Formula & System & Theory & Remark & E$_{ads}$ − E$_{ads}$(clean surface), positive if weaker [eV] \\
\hline
chd adsorbed on Mo(110) precovered with 1.7 C$_{6}$H$_{6}$ per nm² & 1.75 nm² cell, chd: 1,3-cyclohexadiene & RPBE//rev-vdW-DF2 & the same calculation in rev-vdW-DF2 missed its lab check on clean surfaces; the clean surface's cell may differ in width & 0.42 \\